Calculated properties

Formula; Symmetry; System; Theory; Result; measured
TiGe2; P6222; (0001) surface, 11.3 Å film; GGA-PBEsol; calculated energy band gap 0.00 eV; bulk TiGe2 (Fddd): band gap = 0 eV (metallic, no gap)
YCu4In; F-43m; -; HSE; calculated electronic gap between occupied and empty levels 0.000 eV; -